r2SCAN run on Be2ZnHgS4 (P-42m), (001) plane strained biaxially by +1% (remark: without LO-TO splitting) finished: highest Γ-point phonon frequency = 527 cm^-1
MACE-MPA-0 (machine-learned potential) run on MgTaZn (P4/nmm) finished: average volume per atom = 17.7 Å³ per atom
r2SCAN run on ZnAl2HfN4 (I-42m) finished: average volume per atom = 11.8 Å³ per atom
LDA run on MgSn4SeTe4 (I4mm) finished: ΔHf = -0.36 eV atom⁻¹
PBEsol run on Sr2ZnAsBi (Cmc2_1) finished: Voigt–Reuss–Hill shear modulus = 24.40 GPa, VRH-averaged elastic modulus E = 59.64 GPa, Poisson's ratio from the Hill-averaged bulk and shear moduli = 0.222, polycrystalline P-wave velocity = 3.429 km/s, transverse acoustic velocity vT in polycrystalline form = 2.049 km/s, Debye temperature ΘD from the average sound velocity = 217.3 K
DD-r2SCANH run on alpha-TeO2 (P4_12_12) finished: calculated electronic band gap = 4.80 eV; vs experiment: optical gap 3.5 eV
HSEsol run on Hf3NbCN2 (I4mm) finished: calculated electronic band gap = 0.00 eV
HSE12s run on TiW6 (R-3m) (remark: without LO-TO splitting) finished: highest Γ-point phonon frequency = 307 cm^-1
PET-MAD-S 1.6 (machine-learned potential) run on RaN2 (C2/c) finished: average volume per atom = 20.5 Å³ per atom
PBEsol+D3(BJ) run on CuAsS (P-3m1) finished: density of electronic states g(E) within roughly 0.2 eV on either side of the Fermi level = 0.268 states/eV per atom
HSE06 run on Cd4SiGeO8 (F-43m), at the lattice parameters of Zn4SiGeO8 finished: calculated smallest direct gap = 3.928 eV
TASK run on GaAlAsBi (R3m) finished: density of electronic states g(E) within roughly 0.2 eV on either side of the Fermi level = 0.029 states/eV per atom